Simulation summary

Calculations on a Si dangling bond (backed by three O) with added O near the interface of SiO2 on the polar faces of 4H-SiC (4.6 Å into the amorphous SiO2 from interface 1, the Si face, (0001), of 4H-SiC against SiO2) with HISS (remark: one site in one model; shallow levels aren't counted; a lower structure may be missing; the passivant also bonds to other atoms) yield a stable charge with the Fermi level at the VBM of 4H-SiC of 0.00 e and a stable charge with the Fermi level at the CBM of 4H-SiC of -1 e.